Computed values

HfInPo in P2₁/m, #11; r2SCAN+rVV10; magnetization M 0.00 μB/atom
TiTe in Pnma; r2SCAN+rVV10; magnetization M 0.00 μB/atom
Al₂Ni₂O₅ in C2/m, #12; r2SCAN+U (remark: the magnetic order is undecided); magnetization M 0.11 μB/atom
iron platinum (FePt) in Imma, #74; r²SCAN; magnetization M 1.75 μB/atom; vs expt.: FePt (L1_0, P4/mmm): saturation moment per atom 1.7 μB (approximate value, magnetometry)